First-principles data

formula; space group; case; method; remark; result
ordered GeS0.5Se0.5; -; neutral V(Se) center in a sheet, 32-atom host supercell; r2SCAN meta-GGA; doubtful; E_vac − E_CBM 3.7 eV
TiWN; P3m1, No. 156; -; DFT (PBEsol); -; "DOS near E_F (about ±0.2 eV) 0.401 states/eV per atom; average Fermi velocity 5.431 10⁵ m/s; Hill shear modulus 143.7 GPa; VRH Young's modulus 366.9 GPa; second-order elastic constant C11 489.9 GPa; second-order elastic constant C12 128.2 GPa"
ScB3O6; C2, No. 5; Pb(Sc) center, 1 out of 4; r2SCAN meta-GGA; -; "net spin magnetic moment per cell 1 μB; largest atomic spin magnetic moment 0.152 μB"
1T-HfS2; -; -; PET-OMat-S+D3(BJ) (machine-learned potential); -; "Hill shear modulus 29.25 GPa; VRH Young's modulus 71.31 GPa; second-order elastic constant C11 138.9 GPa; second-order elastic constant C12 29.75 GPa; second-order elastic constant C13 10.30 GPa; second-order elastic constant C33 51.62 GPa"
scheelite-type BaWO4; I41/a, No. 88; -; HSE06@PBE; -; calculated bandgap 6.4 eV
ReW2MoTe8; Pm, No. 6; -; DFT (PBEsol); -; DOS near E_F (about ±0.4 eV) 0.397 states/eV per atom
ScGa2Al3N6 (010); C2/m, No. 12; 13.4 Å thick; DFT (PBE); -; calculated smallest direct gap 0.438 eV
HfZr3Ge4Si4; C222; -; DFT (PBE); -; DOS near E_F (about ±0.4 eV) 0.326 states/eV per atom
ordered Na0.5Li2.5Sb; P3m1, No. 156; -; DFT-LDA; -; formation energy per atom -0.6 eV/atom
ordered Mg0.25Cd0.75S; R3m, No. 160; Cu(Mg) center, 1 out of 4; DFT (PBEsol); doubtful: the moment doesn't fit the electron count, so bands are partly filled on this k-mesh; "calculated largest E_g near the Fermi energy 1.103 eV; calculated gap between the highest occupied and lowest unoccupied levels 0.000 eV"
Sc2O3; -; (0001) slab, roughly 7 angstroms thick; HSE03; -; E_vac − E_CBM 3.0 eV
Ti3CN2 (10-10); P-3m1, No. 164; 7.9 Å thick; r2SCAN meta-GGA; -; DOS near E_F (about ±0.2 eV) 0.390 states/eV per atom